First-principles data

According to LDA, Sc3CoIn3Ge2 (P31m) has a density of states N(E) averaged over approximately EF ± 0.4 eV of 0.470 states/eV per atom.
At the r2SCAN level, the orthorhombic NbTaW6(100) surface (No. 44) (7.9 Å thick layer) shows a surface energy per unit area of 4.04 J m⁻².
At the r2SCAN+SOC level, the tetragonal La4Mg3Y(110) surface (No. 123) (13.6 Å thick layer) (remark: doubtful: it includes the strain energy of another functional's geometry) shows a surface energy per unit area of 0.83 J m⁻².
At the HSE06 level, a tin-for-gallium substitution (Sn_Ga) in orthorhombic Al2GaInP4 (No. 17) (substitution level 1/4) shows a computed largest Eg near the Fermi energy of 1.963 eV and a computed energy gap between occupied and unoccupied states of 0.000 eV.
At the PBEsol level, an arsenic-for-germanium substitution (As_Ge) in CuAl2-type FeGe2 (substitution level 1/16) shows a density of states N(E) averaged over approximately EF ± 0.4 eV of 0.604 states/eV per atom, a DOS spin polarization near EF of -31.83 %, a total magnetization of the cell of 8.391 Bohr magnetons and a maximum atom-resolved spin moment of 1.177 Bohr magnetons.
At the PBEsol level, the (110) surface of Ir5Pt (P4/mmm) (3.8 Å film) shows an electron work function of 5.85 eV.
According to revTPSS, a neutral boron interstitial (B_i) in hexagonal CNTa2 (No. 187) (cell size N_atoms = 32) has a density of states N(E) averaged over approximately EF ± 0.4 eV of 0.389 states/eV per atom.
At the BLYP level, orthorhombic Ag2Br4CsLi (No. 23) shows a formation energy from the elements of -1.32 eV per atom.
According to HISS, the tetragonal CuNb3Ru4(100) surface (No. 139) (11.0 Å thick layer) has a computed band gap of 0.00 eV.
According to HSE06, the orthorhombic CaF4H2(010) surface (No. 70) (12.6 Å thick layer) has a surface energy per unit area of 0.37 J m⁻².
According to HSE06, monoclinic Cd8LuS9 (No. 8) (short dopant–dopant distance) has a computed largest Eg near the Fermi energy of 2.176 eV and a computed energy gap between occupied and unoccupied states of 0.000 eV.
According to r2SCAN+D3(BJ)-ATM, a neutral titanium-site vacancy (V_Ti) (site 2 of 2) in tetragonal O8Ti3Zr (No. 115) (48-atom supercell, referenced to the pure elements) has a formation enthalpy of 16.89 eV.
According to r2SCAN, the (100) surface of CaRh2Al2 (P4/nmm) (4.3 Å film) has a computed band gap of 0.00 eV.
According to r2SCAN, Cd substituting for Mg in MgYCu (C2/m) (1 in 12) has a density of states N(E) averaged over approximately EF ± 0.4 eV of 0.670 states/eV per atom.
At the HSE12 level, hexagonal MgRh2 (No. 194) shows a computed band gap of 0.00 eV.
According to optB86b-vdW, a (11-20)-oriented slab of HfTe (thickness ~7 Å, Se replacing the outermost Te atoms) has an IP of 3.79 eV.
According to PBEsol+D3(BJ), tetragonal CaGa4 (No. 139) (remark: doubtful: it includes the strain energy of another functional's geometry) has a formation energy from the elements of -0.42 eV per atom.
At the r2SCAN level, the monoclinic B2IrPt2(001) surface (No. 12) (10.8 Å thick layer) shows a mean nearest-neighbour (NN) spacing of 2.068 Å, a height difference between the highest and lowest nuclei in the film of 9.510 Å and a minimum atomic pair distance r_min of 2.004 Å.
According to HISS, tetragonal AsBi3F4Sr4Zn4 (No. 107) (remark: doubtful: it includes the strain energy of another functional's geometry) has an alloy formation enthalpy from the P4/nmm parent compounds SrZnBiF and SrZnAsF of 11.32 meV/atom.
According to rev-vdW-DF2, Mg12In3Bi (P4/mmm) (remark: doubtful) has a density of states N(E) averaged over approximately EF ± 0.4 eV of 0.386 states/eV per atom.
At the PET-OMAD-S (machine-learned potential) level, the tetragonal AgPt4(110) surface (No. 87) (13.3 Å thick layer) shows a surface energy per unit area of 2.28 J m⁻².
According to r2SCAN, the rhombohedral Rh2Ta3V3(10-10) surface (No. 155) (6.0 Å thick layer) has a mean nearest-neighbour (NN) spacing of 2.522 Å, a height difference between the highest and lowest nuclei in the film of 4.756 Å and a minimum atomic pair distance r_min of 2.419 Å.
According to HSE06, a (100)-oriented slab of Al2Ga2Mn3 (approximately 8 Å thick, indexed in the ordered unit cell, with Sn on the outermost Al sites) has a computed band gap of 0.00 eV.
At the PBEsol level, the monoclinic BiIn3S6(010) surface (No. 11) (5.8 Å thick layer) shows a computed Eg (direct) of 0.695 eV.
At the PET-OMAD-S (machine-learned potential) level, La substituting for Nb in AlB2-type NbB2 (P6/mmm) (1 in 8) shows a substitution energy E_sub of 3.56 eV.
At the HSEsol level, the (111) surface of Ra2Sn (Fm-3m) (9.8 Å film) shows a computed Eg (direct) of 0.783 eV.
According to HISS, the rhombohedral S2Sc3(11-20) surface (No. 166) (3.6 Å thick layer) has a computed band gap of 0.00 eV.
According to EAM (force field), monoclinic Co3FeNi6Pt4 (No. 6) has an atomic volume of 12.0 Å^3/atom.
At the HSE06 level, monoclinic AsAuO4 (No. 15) shows a formation energy from the elements of -0.74 eV per atom.
At the HSE06 level, orthorhombic Al3GaLi2Sc4 (No. 38) shows a computed band gap of 0.00 eV.
At the HSE06 level, a (110)-oriented slab of Ag3Cu (≈8-Å-thick layer, film plane {100} in the underlying cubic frame, outermost Ag exchanged for Zn) (remark: doubtful) shows an electron work function of 4.09 eV.
At the PBEsol level, a neutral chlorine-site vacancy (V_Cl) (2-fold site) in monoclinic CdCl2OPb (No. 14) (cell size N_atoms = 40) shows a total magnetization of the cell of 1 Bohr magnetons and a maximum atom-resolved spin moment of 0.086 Bohr magnetons.